1. Ag4Zn2Ge (Cmmm): r2SCAN+SOC DOS within ~0.2 eV of E_F 0.162 states/eV per atom
2. NbTa4 (R-3m, rhombohedral): HSE06 DOS within ~0.2 eV of E_F 1.087 states/eV per atom, Voigt–Reuss–Hill shear modulus 61.51 GPa, isotropic Young's modulus in the Voigt–Reuss–Hill (VRH) scheme 167.4 GPa, C11 282.3 GPa, C12 151.2 GPa, C13 162.6 GPa